[r2SCAN] Cd4SeTe3 (Amm2), Ga substituting for Cd (next to 4 Te), 25% Ga: lattice constant a = 4.671 Å, lattice constant b = 9.085 Å, lattice constant c = 12.53 Å, mean distance from the doped site to its 4 nearest neighbours = 2.739 Å, change in volume per atom = -1.113 %